Computed values

We ran PBEsol on the Ni–vacancy pair (V_Pt–Ni_Pt) in Pt (in the lowest form on its migration path) (remark: a rival form or path lies close; this method missed its lab check) and found that its defect relaxation volume is -10.6 Å³.
When an ordered monolayer of the sulfonic acid C18H38O3S (R-SO3H → RSO3* + ½ H2, R = octadecyl) on bare W(110) (4.72 molecules per nm², 1 per cell) is calculated with rev-vdW-DF2 (remark: this kind of calculation missed its lab check; such tilts were far too large), the chain tilt with respect to the substrate normal is 33 degrees.
We ran r2SCAN+rVV10 on the band of the skeletal bend at N bonded to two C, Hf and Si (one mode per cell) at the reacting site after the step Hf-O-H* + SiH(NMe2)3 → Hf-O-SiH(NMe2)2* + HNMe2 (earlier: HfCl4 binds at O-H and loses Cl as HCl, then H2O replaces the grafted group's Cl with OH, releasing HCl (three times)) on α-cristobalite SiO2(101) surface with 4.9 single silanol groups per nm² (1.6 nm² cell) (remark: such values missed their lab check in r2SCAN+rVV10; the product may have lower forms) and found that its ω_harm is 424 cm-1 and its ν̃_harm with H replaced by ²H is 371 cm-1.
We ran LAK on r2SCAN geometries on a Ga atom (bonded to 4 O; to 5 O without the defect; 2.66 Å from the defect) at an O vacancy holding two H (charge +2; as one H on metal and a hydroxyl; the missing O was bonded to 2 In and 2 Ga; nearest metals Ga at 1.9 Å, Ga at 2.4 Å, In at 2.5 Å, In at 3.0 Å and In at 3.4 Å) in a-In–Ga–Zn–O with cation ratio In:Ga:Zn = 2:3:1 (remark: such values missed their lab check; a learned potential made the glass) and found that its ⁷¹Ga quadrupolar coupling constant C_Q is -12.7 MHz.
When the reaction ScI3* + SiH3* → ScI2* + SiH3I* on Sc/Si-terminated ScSi(010) (axes c < a < b) is calculated with optB88-vdW//rev-vdW-DF2 (remark: this method puts whole depositions too far uphill; a pose with a barely broken bond is lower), the reaction energy E_rxn, non-interacting separate adsorbates is 1.69 eV.
We ran B3LYP-D4/C-PCM on TS-4 in the aqueous HCl etching of GeO, modelled as Ge-O bond cleavage in the Ge(OH)-OGeOH cluster (3 further explicit waters, etchant at 1 mol/L, its parts already together, associative path; at this point: Ge-Cl forms and Ge-O breaks) and found that its internuclear distance of the scissile Ge–O bond to the leaving group is 2.231 Å, its magnitude of the imaginary frequency ν‡ is 52 cm-1, its bond-forming Ge–Cl distance is 2.733 Å and its bond angle between the attacking and departing groups is 158 degrees.
When one impact of a neutral 25 eV Ar atom on bare MgO(100) (incident along the normal, on a line that passes 0.62 Å from O at the top and 1.48 Å from Mg at the top, slab at 0 K) is calculated with r2SCAN molecular dynamics (remark: not checked against measurements; one trajectory, not a mean), the angle of reflection θ_r of Ar relative to the normal is 5 degrees and the scattering angle of reflected Ar relative to the incident direction is 175 degrees.
We ran HSE06 on r2SCAN geometries on an In atom (with a share of the trapped electrons; neighbours O at 2.19, 2.22, 2.26 and 2.27 Å; nearest metal In at 2.85 Å; 2.15 Å from the defect) at an O vacancy (charge 0; the missing O was bonded to 3 In and 1 Zn; nearest metals In at 2.0 Å, In at 2.1 Å, In at 2.5 Å, Zn at 2.8 Å and In at 3.0 Å) in amorphous oxide of In and Zn in the atomic ratio 2:1 (remark: such values missed their lab check, which had only other elements; a learned potential made the glass; it may ionize in a larger cell; the sign means little, as η is near 1) and found that its ¹¹⁵In quadrupolar coupling constant C_Q is 109 MHz and its asymmetry parameter of the nuclear quadrupole interaction is 0.91.
We ran r2SCAN+rVV10//rev-vdW-DF2 on the reaction Zr(CH3)2Cp2* → Zr(CH2)(CH3)Cp2* + H* on Si-terminated ZrSi2(021) (axes c < a < b) (remark: the same calculation in rev-vdW-DF2 missed its lab check) and found that its forward activation barrier from the adsorbed reactant is 0.69 eV and its transition-state energy referenced to the vapor-phase reactant is -0.73 eV.
We ran r2SCAN on vanadium hopping between interstitial positions in tantalum nitride (Ta4N3) [I4/mmm] (vacancy-ordered rock-salt structure) and found that its net Bader charge of the V atom in the transition state is 0.70 e, its local magnetic moment on V in the transition state is 0 μB, its relaxation volume ΔV_rel at the transition state is 21.1 Å³, its shortest V–N separation in the transition-state geometry is 1.85 Å and its shortest V–Ta separation in the transition-state geometry is 2.16 Å.
When the W–Sr complex (W_Hf–Sr_Hf) in m-HfO2 (charge -2, spin 1, about C1 symmetry, nucleus: Sr with 7 O at 2.27 to 2.47 Å, part of the defect, 3.34 Å from the atom with the most spin) is calculated with r2SCAN on HSE06 geometries, the ⁸⁷Sr quadrupolar coupling constant C_Q is 51.5 MHz and the local spin population from Voronoi analysis is 0.001 electrons.
When the reaction Al(N(CH3)2)(Me-amd)* → Al(N(CH3)2)* + Me-amd* on Al/Cu-terminated η2-CuAl(001) (axes b < c < a) (Me-amd: N,N'-dimethylacetamidinate) is calculated with rev-vdW-DF2 (remark: this method puts whole depositions too far uphill), the reaction energy E_rxn, non-interacting separate adsorbates is -0.25 eV.
When the gas-phase ligand exchange Pt(CH2CHCH2)2 + Si2H6 → PtH(CH2CHCH2) + CH2CHCH2SiH2SiH3 is calculated with ωB97X-D3(BJ), the entropy change of the reaction at 298 K and 1 bar is 54.0 J/(mol K) and the ΔZPE_rxn is -1.6 kJ/mol.
We ran HSE06 on the Be–vacancy pair (V_C–Be_C) in diamond (C) (net spin 1 μB at charge +1 and 0 μB at charge 0) (remark: such values missed their lab check) and found that its E_rel (q = +1, from the q = 0 geometry) is 0.16 eV, its Huang–Rhys factor in charge state +1, starting from the geometry of charge state 0 is 2.6, its effective harmonic phonon energy of the q = +1 potential energy curve in the +1/0 configuration coordinate diagram is 64 meV, its E_rel (q = 0, from the q = +1 geometry) is 0.17 eV, its Huang–Rhys factor in charge state 0, starting from the geometry of charge state +1 is 2.6 and its effective harmonic phonon energy of the q = 0 potential energy curve in the +1/0 configuration coordinate diagram is 68 meV.
We ran HSE06//r2SCAN+rVV10 on the reaction OH(surface) + 1/2 F2(g) → F(surface) + 1/2 O2(g) + 1/2 H2(g) on F-exchanged OH,H-co-terminated Ge(100)-(2×1) (one OH and one H per dimer, every OH on the same side of the row) with 3.1 OH per nm² converted to F (1.28 nm² cell) (remark: r2SCAN+rVV10 missed its lab check on metals) and found that its mean reaction energy between zero coverage and this coverage is -0.59 eV.
When CH3N(a) → CH3(a) + N(a) on the Al-terminated (10-11) face of Ni2Al3 is calculated with RPBE//rev-vdW-DF2 (remark: not checked against measurements), the reaction energy E_rxn, non-interacting separate adsorbates is -1.16 eV.
When an extra Ir atom in hydrogenated amorphous silicon carbonitride (SiCN:H) with 21% H (Fermi level at mid-gap) is calculated with r2SCAN+rVV10 on r2SCAN geometries (remark: not checked against measurements; the glass is a bond-switching model; the guest binds to a flaw of the glass in some cells), the preferred charge state is 1 e.
We ran RPBE on a Si dangling bond (backed by three C) near the interface of SiO2 on the polar faces of 4H-SiC (0.8 Å into the 4H-SiC from interface 1, the Si face, (0001), of 4H-SiC against SiO2, total charge 0, reaction: Si• + H2S → Si-SH + H) (remark: one path at one site in one model; the end is hardly a minimum; not checked against measurements) and found that its energy of the final state relative to the initial state is 1.67 eV.
We ran LAK ΔSCF on r2SCAN geometries on an O atom (of a hydroxyl; neighbours In at 2.16 Å (which has 6 O), In at 2.22 Å (5 O), Zn at 2.28 Å (5 O); H at 0.964 Å; 0.96 Å from the defect) at interstitial H (charge +1; as a hydroxyl; nearest metals In at 2.7 Å, In at 2.8 Å, Zn at 2.8 Å, Zn at 2.8 Å and Ga at 3.1 Å) in amorphous In-Ga-Zn oxide (In:Ga:Zn = 2:1:3) (remark: a learned potential made the glass; includes a lasting rearrangement of the glass; without the cell's charged background, about 0.2 eV higher per unit of positive charge) and found that its XPS chemical shift ΔE_b of the O 1s level relative to its mean in the defect-free film is 1.41 eV.
We ran PBE0-D3(BJ)/SMD//B3LYP-D4 on the aqueous cleavage of the Si-H bond of SiH-H on an edge of a ten-atom cage cut from silicon and capped with H, as on a (100) face (a cluster model of silicon) by water (helped by NH3) (3 further explicit waters, etchant at 1 mol/L, associative path) (remark: this method missed its lab check) and found that its G(reactant complex) − G(separated reactants) at 25 °C is 24.6 kJ/mol, its free energy of TS1 (Si–O formation with H transfer) relative to the isolated reactants at 25 °C is 72.1 kJ/mol, its ΔG_IM relative to the sum of the isolated reactants (adduct intermediate, T = 25 °C) is 53.6 kJ/mol, its G(TS2) − G(separated reactants) for the Si–H bond-breaking and H-transfer step at 25 °C is 82.2 kJ/mol and its ΔG(separated reactants → product complex) at 25 °C is -26.1 kJ/mol.
When Be-Ge co-doped h-BN-like AlN (16.7% Be, 16.7% Ge of cation sites), constrained to be planar (stress-free, one quasi-random Al32Be8Ge8N48 cell) is calculated with r2SCAN (remark: not checked against measurements), the E − E_wz is 333.6 meV per formula unit.
When the reaction Co(iPr-amd)2* → Co(CH3CH(CH2)NC(CH3)NCH(CH3)CH3)(iPr-amd)* + H* on Co/Si-terminated CoSi(100) precovered with 0.6 iPr-amd per nm² (1.56 nm² cell, iPr-amd: N,N'-diisopropylacetamidinate) is calculated with rev-vdW-DF2 (remark: this method missed its lab check on clean surfaces' barriers; the barrier may be far too high, as the path may not begin at the reactant's lowest pose), the transition-state energy referenced to the vapor-phase reactant is -1.49 eV.
We ran r2SCAN+rVV10 on rescaled PBEsol geometries on atomic bromine adsorbed on the (111) surface of Cu [Fm-3m] (unreconstructed, with the B step (close-packed, with a triangular microfacet), on the vicinal (332) surface with terraces 11.7 Å wide, one Br per 7.6 Å of step, with Br at the step, in an fcc hollow, bonded to 2 Cu of the step's edge and 1 Cu of the terrace) (remark: not checked against measurements) and found that its E − E(most stable terrace site) is -0.25 eV.
When a single W adatom on Ta(110) under 3% of biaxial tension is calculated with transition-state theory on PBEsol with r2SCAN+rVV10's prefactor (remark: not checked against measurements), the k_hop per path along the easiest direction (T = 25 °C) is 0.00039 s⁻¹, the k_hop per path along the easiest direction (T = 100 °C) is 0.60 s⁻¹, the k_hop per path along the easiest direction (T = 250 °C) is 2500 s⁻¹ and the k_hop per path along the easiest direction (T = 400 °C) is 260000 s⁻¹.